Computed values

compound & space group & system & functional & theoretical VBM–CBM gap [eV] & measured \\
\hline
Ti5S2Se6Te2 & P3m1 & -1% biaxial strain in the (0001) plane & r2SCAN+SOC & 0.00 & - \\
C3Si2 & Imm2 & - & HISS & 0.00 & - \\
TaTi5Rh2 & P-4m2 & - & PBEsol & 0.00 & - \\
MoV2 & I4_1/amd & - & r2SCAN & 0.00 & - \\
stannite-type Cu2HgGeS4 & - & +3.38% shear strain between [001] and [110] & PBEsol & 0.00 & unstrained Cu2HgGeS4 (high-temperature orthorhombic, Pmn21): band gap 1.6 eV \\
MgPt2Al & P4/mmm & on the lattice of MgAu2Al & r2SCAN & 0.00 & - \\
cinnabar CdTe & P3121 & -1.2% biaxial strain in the (10-10) plane & HSE06 & 1.00 & unstrained CdTe (phase not stated): band gap 1.5 eV (rounded value) \\
PbTiO3 & Pnma & on the lattice of CaTiO3 & HSE06 & 2.49 & - \\